Within HSE06 ΔSCF on r2SCAN+rVV10 geometries, an In atom (bonded to 3 I) of gaseous indium triiodide (InI3) (isolated molecule) (remark: its lab check passed, but lacked some of these elements) is found to have an In 3d5/2 core-level shift vs. In bonded to 3 C in gas-phase TMIn of 1.98 eV.
Within r2SCAN ΔSCF on r2SCAN+rVV10 geometries, an In atom (in C2H6In; bonded to 2 C, and to 2 N of the surface) of the adsorbed product of the step N-H* + InMe3 → N-InMe2* + CH4 on (0001)-oriented β-Si3N4 with surface concentrations of 6.0 × 10¹⁴ NH2/cm² and 6.0 × 10¹⁴ NH/cm² (coverage 0.67 per nm²) (remark: not checked against measurements; the product may have lower forms) is found to have an In 3d5/2 core-level shift vs. In bonded to 3 C in gas-phase TMIn of -2.76 eV, an initial-state part of the In 3d5/2 shift (relative to In bonded to 3 C in gaseous InMe3) of -1.40 eV and a final-state (screening) part of the In 3d5/2 shift (relative to In bonded to 3 C in gaseous InMe3) of -1.36 eV.
Within PBEsol ΔSCF on r2SCAN+rVV10 geometries, an In atom (bonded to 3 Cl, and to 2 O of the surface) of intact adsorbed InCl3 on amorphous InGaZnO4 with 6.9 OH per nm² (coverage 0.86 per nm²) (remark: its lab check passed, but had no case like this; one small patch, and a learned potential made the glass; the surface is metastable, as it has a lower form; partly dissociated, with a bond stretched by over 18%; a bond of the surface opens) is found to have an In 3d5/2 relative binding energy (substrate line set to zero) of 1.29 eV.
Within r2SCAN ΔSCF on r2SCAN+rVV10 geometries, an In atom (in C2H6In; bonded to 2 C, and to 4 Mo of the surface) of the adsorbed product of the step InMe3 → InMe2* + Me* on clean Mo(110) (coverage 0.89 per nm²) (remark: not checked against measurements; the product may have lower forms) is found to have a core-level In 3d5/2 binding-energy shift (relative to In bonded to 3 C in gaseous InMe3, after adding the adsorbate-free surface's work function) of -2.11 eV, an initial-state part of the In 3d5/2 shift (relative to In bonded to 3 C in gaseous InMe3, after adding the adsorbate-free surface's work function) of 1.03 eV and a final-state (screening) part of the In 3d5/2 shift (relative to In bonded to 3 C in gaseous InMe3, after adding the adsorbate-free surface's work function) of -3.14 eV.
Within RPBE ΔSCF on r2SCAN+rVV10 geometries, an In atom (in C2H6In; bonded to 2 C, and to 2 Al of the surface) of reacted InMe3 (split into C2H6In (on Al) and CH3 (on Al)) on clean Al(111) (coverage 0.91 per nm²) (remark: not checked against measurements; other products may be lower) is found to have a core-level In 3d5/2 binding-energy shift (relative to In bonded to 3 C in gaseous InMe3, after adding the adsorbate-free surface's work function) of -2.62 eV.
An In atom (in C2H6In; bonded to 2 C, and to 2 O of the surface) of the adsorbed product of the step O-H* + InMe3 → O-InMe2* + CH4 on hydroxylated α-cristobalite SiO2(101) (single silanols, 4.9 OH/nm²) (coverage 0.61 per nm²) was studied in HSE06 ΔSCF on r2SCAN+rVV10 geometries (remark: not checked against measurements; the product may have lower forms), where its In 3d5/2 core-level shift vs. In bonded to 3 C in gas-phase TMIn equals -0.01 eV.
Within HSE06 ΔSCF on r2SCAN+rVV10 geometries, an In atom (bonded to Cl, and to 2 Si of the surface) of intact adsorbed InCl3 on clean Si(100)-p(2×2) surface with asymmetric dimers (coverage 0.85 per nm²) (remark: not checked against measurements; partly dissociated, with a bond stretched by over 18%; at best metastable, as a reacted form is lower) is found to have a XPS chemical shift of In 3d5/2 vs. In bonded to 3 Cl in InCl3(g) of -3.79 eV.
Within PBEsol ΔSCF on r2SCAN+rVV10 geometries, an In atom (bonded to 2 C, and to 2 Ni of the surface) of intact adsorbed InMe3 on NiSi(010) (clean surface, Pnma indexing, b = shortest axis) (coverage 0.89 per nm²) (remark: not checked against measurements; the thin slab distorts; the surface is metastable, as it has a lower form; partly dissociated, with a bond stretched by over 18%; at best metastable, as a reacted form is lower) is found to have a core-level In 3d5/2 binding-energy shift (relative to In bonded to 3 C in gaseous InMe3, after adding the adsorbate-free surface's work function) of -1.96 eV.
Within PBEsol ΔSCF on r2SCAN+rVV10 geometries, a surface In atom (bonded to 5 O, and to S of the adsorbate; 1.4 Å below the adsorbate-free surface's top heavy atom; one of 2 alike) beside the adsorbed product of the step OH* + EtSH → SEt* + H2O on hydroxylated cubic bixbyite In2O3(111) (3.4 bridging OH/nm²) (coverage 0.56 per nm²) (remark: its lab check passed, but had no case like this; the product may have lower forms) is found to have an In 3d5/2 relative binding energy (substrate line set to zero) of 0.13 eV.
Within r2SCAN ΔSCF on r2SCAN+rVV10 geometries, a surface In atom (bonded to 3 As; 0.7 Å below the surface's top heavy atom; one of 3 alike) of bare, unpassivated (110) In0.5Ga0.5As (remark: its lab check passed, but had no case like this; the alloy is an ordered stand-in) is found to have an In 3d5/2 relative binding energy (substrate line set to zero) of 0.33 eV, an In 3d5/2 XPS shift due to initial-state effects, measured from the substrate's own peak of 0.23 eV and an In 3d5/2 core-level shift from the substrate line (final-state part only) of 0.10 eV.
Within HSE06 ΔSCF on r2SCAN+rVV10 geometries, a surface In atom (bonded to 3 P, and to F of the adsorbate; 0.3 Å below the adsorbate-free surface's top heavy atom) beside reacted F2 (split into F (on P) and F (on In)) on bare, unpassivated (110) InP (coverage 0.68 per nm²) (remark: its lab check passed, but had no case like this; other products may be lower) is found to have an In 3d5/2 relative binding energy (substrate line set to zero) of -0.18 eV.
Within HSE06 ΔSCF on r2SCAN+rVV10 geometries, an In atom (in C2H6In; bonded to 2 C, and to 2 O of the surface) of reacted InMe3 (split into C2H6In (on O) and CH3 (on Zn)) on hydroxylated wurtzite ZnO(0001), with 5.6 bridging OH per nm² (coverage 0.92 per nm²) (remark: not checked against measurements; the slab has an unscreened polarization field; other products may be lower) is found to have an In 3d5/2 core-level shift vs. In bonded to 3 C in gas-phase TMIn of -3.04 eV.